Computed values

crystal	symmetry	theory	theoretical gap between filled and empty bands at the mesh's k-points, which can be wider than the band gap (0 if under 0.1 eV) [eV]
Mn2Cs2O3	P21/c	DFT-r2SCAN	2.16